Computed values

DFT (LDA) predicts that Fe2Al3 (space group #164) (remark: not the ground state) has a net spin moment of 0.41 Bohr magnetons per atom.